| compound | symmetry | case | method | result |
|---|---|---|---|---|
| NbMoSe3Te | P3m1 | -1.6% biaxial strain in the (0001) plane | r²SCAN | density of states within about 0.2 eV of the Fermi level 0.748 states/eV per atom |
| titanium(IV) sulfide (TiS₂) | P3̄m1, #164 | - | rev-vdW-DF2 | lowest optical phonon at the zone centre (negative if imaginary) 149.2 cm⁻¹ |
| C | - | sheet, +4.8% uniaxial strain in its plane, at right angles to a shortest lattice vector | GGA-PBE | energy relative to the unstrained cell 57.37 meV/atom; uniaxial stress, positive in tension 14.71 N/m |
| MnPtTe2 | P-3m1 | - | RPBE | magnetic moment 0.9 μB/atom |